orthorhombic C16H14O6 in No. 32 by r2SCAN+rVV10 => energy separation ΔE to the next valence band 0.00 eV
monoclinic VCaCsS4 in No. 11 by r2SCAN+rVV10 => energy separation ΔE to the next valence band 0.02 eV